First-principles data

In-Zn-O in the amorphous phase (In:Zn at. ratio 1:1), In atom (neighbours O at 2.13, 2.14, 2.15, 2.15, 2.27 and 2.51 Å; nearest metal In at 3.24 Å; 2.68 Å from the defect) at interstitial H (charge +1; as a hydroxyl; nearest metals In at 2.6 Å, In at 2.7 Å, In at 2.7 Å, In at 2.8 Å and In at 2.9 Å) by HSE06 ΔSCF on r2SCAN geometries (remark: not checked against measurements; a learned potential made the glass; without the cell's charged background, about 0.2 eV higher per unit of positive charge) => core-level In 3d binding-energy shift (relative to its element's mean in the defect-free film) 0.50 eV
amorphous In-Ga-Zn-O (In:Ga:Zn = 1:4:1), O atom (neighbours Ga at 1.86 Å (which has 4 O), Ga at 1.88 Å (4 O), Ga at 1.92 Å (4 O)), quenched, defect-free, sample ID 2, 1 eV broadening applied, energy calibrant: measured ZnO peak by r2SCAN with a full core hole (remark: such values missed their lab check; a learned potential made the glass) => onset of the O K-edge absorption (where the cross-section reaches 0.25 Mb) 533.13 eV, centroid of the O K-edge absorption (over 528 to 548 eV) 538.89 eV, peak energy of the O K-edge absorption (1st of 3 peaks) 534.9 eV, peak energy of the O K-edge absorption (2nd of 3 peaks) 538.1 eV, peak energy of the O K-edge absorption (3rd of 3 peaks) 542.2 eV
GaAl<sub>3</sub>P<sub>4</sub> (P-43m), gallium-site vanadium, alloy with ordered site occupancies by HSE06 (remark: less sure for a partly filled d or f shell; this method missed its lab check) => transition level above valence band (0/-1) 1.88 eV, transition level below conduction band (0/-1) 0.43 eV
ZrCl4 adsorbed on bare anatase TiO2(001), coverage 0.78 per nm², intact by HSE06-D3//r2SCAN+rVV10 (remark: not checked against measurements; the real surface's reconstruction is left out; the surface is metastable, as it has a lower form; a bond of the surface opens) => adsorption energy (negative if bound) -4.48 eV
clean Ir(111) single-crystal surface, ordered monolayer of the carboxylic acid C5H10O2 (R-COOH → RCOO* + ½ H2, R = butyl), packing density 3.93 molecules/nm², 1 per supercell by rev-vdW-DF2 (remark: not checked against measurements) => work function of the uncoated surface 5.78 eV
HfZrO<sub>4</sub> (Pc), complex formed by oxygen-site fluorine and hafnium-site tungsten, polar orthorhombic phase, Hf and Zr in alternate (001) planes, charge +1, spin 1, on the O site with 2 Hf and 1 Zr at a mean 2.11 Å, about C1 symmetry, nucleus: Hf with 7 O at 2.03 to 2.24 Å, 3.42 Å from the atom with the most spin by DD-PBE0 on HSE06 geometries (remark: hardly checked against measurements for such a metal; the isotropic part lacks core polarization) => isotropic ¹⁷⁷Hf hyperfine coupling a 9.49 MHz, axial ¹⁷⁷Hf hyperfine coupling b (A∥ = a + 2b) 0.45 MHz
MoCl<sub>4</sub> on the CH<sub>3</sub>-modified Mo<sub>3</sub>Si(110) slab (silicon termination, initial CH<sub>3</sub> surface density 7.4 per nm²), slab area 1.35 × 10⁻¹⁴ cm² per cell by rev-vdW-DF2 (remark: this method missed its lab check on clean surfaces; the layer has a lower arrangement that the search missed) => adsorption energy (negative if bound) -0.34 eV
antimonselite (Sb<sub>2</sub>Se<sub>3</sub>), selenium-site tin, Wyckoff position 4c, coordinated by 3 Sb at an average distance of 2.87 Å by DD-RSH-CAM => transition level above valence band (+4/0) 0.59 eV, transition level below conduction band (+4/0) 0.78 eV
clean (100) facet of MgO, etch step COF2(g) → COF (on 1 Mg and 1 O) + F (on 2 Mg), with the surface's Mg-O parted (COF2 breaking its C-F bond), simulation box with 1.41 nm² in-plane area by r2SCAN+rVV10 (remark: the saddle covers only a later part of the step; the saddle may be that of another motion) => zero-point correction to the transition-state energy (relative to the separated reactants) 0.03 eV
cubic Y<sub>2</sub>O<sub>3</sub> (Ia-3), oxygen-site fluorine, overall spin moment 1 μB when the defect charge is 0, 0 μB when it is -1, metastable arrangement when it is 0 by r2SCAN + one-dimensional multiphonon theory with HSE06 coupling (remark: it has rearranged away from the named sites; such values missed their lab check badly, and real capture can be far faster) => direct multiphonon capture cross-section at 300 K (electron capture at charge 0) 7.6e-14 cm²
4H-SiC (P63mc), Al on Si's site next to Cl on C's site, 4H polytype, charge -1, spin 1/2, on the hexagonal site of C and the quasi-cubic site of Si, about C1 symmetry, nucleus: Si with 4 C at 1.88 to 1.90 Å, 2.65 Å from the atom with the most spin by PBEsol on HSE06 geometries => net spin on the atom (in its Voronoi cell) 0.052 electrons
OH-terminated α-cristobalite SiO<sub>2</sub>(101) with 4.9 single Si-OH groups per nm², band of the bend of OH bonded to Si (the lower in wavenumber of 2 such; one mode per cell) at the reacting site after the step O-HfCl3* + tBuOH → O-HfCl2(OtBu)* + HCl (earlier: HfCl4 binds at O-H and loses Cl as HCl), computational cell 1.6 nm² in area by GGA-PBEsol (remark: such values missed their lab check in r2SCAN+rVV10; the product may have lower forms) => harmonic wavenumber 869 cm-1
the reaction Si3H8* → SiH3SiH2SiH2* + H* on Si/Ti-terminated Ti5Si3(0001) by RPBE//rev-vdW-DF2 (remark: not checked against measurements; the program warned about an electronic state; an adsorbate has partly split) => reaction energy (each species adsorbed separately) -1.51 eV
second transition state in the aqueous cleavage of the Si-F bond of Si(SiH3)3-F (a cluster model of silicon after a halogen's etch) by water, 2 further explicit waters, in pure water, associative path; at this point: H transfer by ωB97M-V/SMD//B3LYP-D4 => Si-F Wiberg bond order (bond to the leaving group) 0.36, intrinsic atomic orbital charge on the central Si 0.72 e, intrinsic atomic orbital charge on the leaving F -0.65 e
the reaction Al(Me-amd)(C2H5)* → Al(Me-amd)* + C2H5* on Al/Cu-terminated η2-CuAl(001) (axes b < c < a), Me-amd: N,N'-dimethylacetamidinate by optB88-vdW//rev-vdW-DF2 (remark: the same calculation in rev-vdW-DF2 missed its lab check; a much lower path may exist) => activation barrier from the adsorbed reactant 1.75 eV
Ga-Zn-O in the amorphous phase (Ga:Zn at. ratio 5:1), Ga atom (bonded to 4 O; 3.85 Å from the defect) at an O vacancy (charge +2; the missing O was bonded to 2 Ga and 1 Zn; nearest metals Ga at 2.1 Å, Ga at 2.5 Å, Zn at 2.6 Å, Ga at 2.9 Å and Ga at 3.3 Å) by r²SCAN (remark: such values missed their lab check; a learned potential made the glass; includes a lasting rearrangement of the glass) => quadrupole coupling C_Q of ⁷¹Ga 26.3 MHz, field-gradient asymmetry η 0.47
SiF4 adsorbed on bare hexagonal La2O3(0001), coverage 0.83 per nm², intact by rev-vdW-DF2//r2SCAN+rVV10 (remark: not checked against measurements) => adsorption energy (negative if bound) -1.59 eV
monoclinic ZrO<sub>2</sub>, complex formed by zirconium-site lanthanum and zirconium-site titanium, charge 0, spin 1/2, about C1 symmetry, nucleus: O with 3 Zr at 2.06 to 2.14 Å, 2.68 Å from the atom with the most spin by HSE06 (remark: a lower, rearranged state exists) => isotropic ¹⁷O hyperfine coupling a -5.81 MHz, axial ¹⁷O hyperfine coupling b (A∥ = a + 2b) -4.61 MHz, net spin on the atom (in its Voronoi cell) 0.025 electrons, net s spin on the atom (in its PAW sphere) 0.001 electrons, net p spin on the atom (in its PAW sphere) 0.022 electrons
reaction TaF<sub>5</sub>* → TaF<sub>4</sub>* + F* on Si-terminated TaSi<sub>2</sub>(10-12) precovered with 15.7 F per nm², slab area 1.53 × 10⁻¹⁴ cm² per cell by rev-vdW-DF2 (remark: this method missed its lab check on clean surfaces' barriers; the surface itself rearranges; the layer rearranges into a lower form than its reference; an adsorbed state may be short-lived; it may split as it lands; the layer has a lower arrangement that the search missed; counts from the reactant's rearranged layer; the search may have missed a lower arrangement of the layer; may include a further rebuilding of the surface) => activation barrier from the adsorbed reactant 0.57 eV
ScAl (Pm-3m), In on Al's site, rich limits set by the pure elements or spontaneous vacancies, ignoring other compounds by PBEsol on r2SCAN geometries (remark: not checked against measurements) => solution energy (Sc-rich, In from bulk In) -0.81 eV, solution energy (Al-rich, In from bulk In) 0.12 eV
InAl3As4 (P-43m), Fe on Al's site, an ordered alloy by r2SCAN with HSE06 band edges (remark: such peaks were too low in GaN; this method missed its lab check on levels) => emission peak if radiative (electron capture at charge 0) 0.95 eV
gas-phase formation of SnI<sub>4</sub> and CH<sub>4</sub> from Sn(CH<sub>3</sub>)I<sub>3</sub> and HI by protonolysis by r2SCAN-D4//ωB97X-D3(BJ) => reaction enthalpy at 298 K -104.2 kJ/mol
amorphous In-Ga oxide (In:Ga = 2:1), O atom (bonded to 3 In and 1 Ga; 2.79 Å from the defect) at an O vacancy holding two H (charge 0; as two H on metals; the missing O was bonded to 2 In and 1 Ga; nearest metals Ga at 1.9 Å, In at 2.0 Å, In at 2.1 Å, In at 3.4 Å and In at 3.8 Å) by HSE06 on r2SCAN geometries (remark: such values missed their lab check; a learned potential made the glass; the structure isn't a minimum in HSE06; includes a lasting rearrangement of the glass; the sign means little, as η is near 1) => quadrupole coupling C_Q of ¹⁷O -3.07 MHz
gaseous Cr(CO)4(NH3), name: amminetetracarbonylchromium by r2SCAN-D4//ωB97X-D3(BJ) (remark: not checked against measurements; the double hybrid and the other functionals disagree; a ground state's spin is unsure) => adiabatic ionization energy 7.41 eV